First-principles data

1. alpha-quartz SiO2 (P3_221, trigonal), defect pair of Mg at the Si position and the F interstitial, charge -2, spin 1/2, about C1 symmetry, nucleus: Si with 4 O at 1.59 to 1.62 Å, 3.25 Å from the atom with the most spin: HSE06 hybrid DFT (remark: the isotropic part lacks core polarization) ²⁹Si isotropic hyperfine coupling constant 2.98 MHz, silicon-29 dipolar hyperfine coupling constant (A∥ − A_iso)/2 -0.38 MHz
2. F_O defect in melt-quenched amorphous InGaZnO4 (quench rate: 3 K/ps), on the oxygen site formerly bound to gallium at 1.85 Å, zinc at 1.97 and 2.14 Å and indium at 2.21 Å, Fermi energy at the conduction band edge, with respect to ½F2 and ½O2: HSE06 (relaxed in HSE06) (remark: a learned potential made the glass; not checked against measurements; one site in one model; includes a lasting rearrangement of the glass) energy of formation for charge state -1 1.00 eV
3. surface reaction BH2_ads → BH_ads + H_ads on single-crystal Ir(111): RPBE//rev-vdW-DF2 (remark: not checked against measurements) energy change of the surface reaction, each species adsorbed on its own -0.50 eV
4. monoclinic HfO2 (P2_1/c, monoclinic), Ti at the Hf position, charge state -1, total spin 1/2, approximate point group C1: r²SCAN on HSE06 geometries total hafnium spin population 0.03 electrons, total oxygen spin population 0.08 electrons, total titanium spin population 0.88 electrons